Computed values

| Formula | Space group | System | Theory | Remark | μ$_{h}$ (photodiode) [cm²/(V s)] |
|---|---|---|---|---|---|
| Li2SiO3 | Cmc21 | - | AMSET (on r²SCAN's bands) | - | 6.1 |
| Cs2GeI2Cl4 | I4/mmm | wavelength: 193, thickness: 2000, diameter: 50, bias: 3, gap: HSE06, bands: semilocal, electron mobility: 30 | AMSET (on r²SCAN's bands) | with an input set by hand | 3.1 |
| potassium telluride (K$_{5}$Te$_{3}$) | I4/m, tetragonal | wavelength: 850, thickness: 1500, diameter: 30, bias: 3, gap: HSE06, bands: hse06, hole mobility: 1.5 | a device simulation on DFT inputs | with an input set by hand | 1.5 |
| Sm$_{2}$Si$_{2}$O$_{7}$ | P2$_{1}$/c, monoclinic | wavelength: 193, thickness: 2000, diameter: 50, bias: 3, gap: HSE06, bands: semilocal, electron mobility: 19 | AMSET (on r²SCAN's bands) | with an input set by hand | 1.5 |